Ni2Si (Pnma), S_i migration / r2SCAN+rVV10 on rescaled r2SCAN geometries (remark: not checked against measurements; the small cell strains the interstitial, raising its energy; the small cell strains the saddle, raising its energy; an unconverged hop may be higher) / diffusion barrier in the (001) plane without zero-point correction: 0.50 eV / ZPE-corrected (001) in-plane migration barrier (ZPE from r2SCAN): 0.49 eV
Ni2Al3 (P-3m1), Ar_i migration / RPBE on rescaled r2SCAN geometries (remark: not checked against measurements; reaching this path from the most stable site may cost more) / diffusion barrier in the (001) plane without zero-point correction: 1.00 eV / ZPE-corrected (001) in-plane migration barrier (ZPE from r2SCAN): 0.99 eV
Ti (P6_3/mmc), P_i migration / DFT-r2SCAN (remark: not checked against measurements; reaching this path from the most stable site may cost more) / diffusion barrier in the (001) plane without zero-point correction: 0.76 eV / ZPE-corrected diffusion barrier in the (001) plane: 0.74 eV